Mg2ZnO3 (C2/m); PBEsol; volume: 10 A^3/atom
In2Si3O9 (P63/mcm); PBE (remark: doubtful); directionally averaged hole effective mass (harmonic mean): 2.108 m₀
La2TaPO8 (Cm); MACE-MPA-0 (machine-learned potential); enthalpy of formation: -3.0 eV per atom
Ca2CrO4 (I4/mmm), -1.5% biaxial strain in the (001) plane; PBEsol; total magnetic moment per atom: 0.3 μB per atom
ScSi2NbO8 (I-4m2); MACE-MPA-0+D3(BJ) (machine-learned potential); B0: 210 GPa
In2CuSn (C2/m); PBE; average DOS within approximately ±0.2 eV of the Fermi level: 0.387 states/eV per atom; average vF: 11.16 10⁵ m/s
GeSe, sheet, +1% biaxial strain in its plane; PBEsol; ionisation energy: 4.4 eV
Ba3Eu3C2Bi2 (P63/mmc); PBE+U; enthalpy of formation: -0.2 eV per atom